DFT results

crystal, symmetry, system, method, result
TaSnSe2, No. 187, -, PBEsol, lowest zone-center optical phonon frequency (negative if imaginary) 29.13 cm^-1; ab-plane electron-phonon resistivity at 300 K 32.64 uOhm cm; phonon-limited resistivity along the c axis at 300 K 98.33 uOhm cm; electron-phonon interaction constant lambda 0.624; electron MFP at 300 K 6.994 nm
I8BrCl3, P1, -1.5% biaxial strain in the (100) plane, HSE06+D3(BJ), lowest zone-center optical phonon frequency (negative if imaginary) 14.83 cm^-1
Ba2Ir2RhAuB4, C222, -, r2SCAN, lowest zone-center optical phonon frequency (negative if imaginary) 71.04 cm^-1
Al7N2P5, No. 160, -, SevenNet-l3i5 (machine-learned potential), lowest zone-center optical phonon frequency (negative if imaginary) 58.21 cm^-1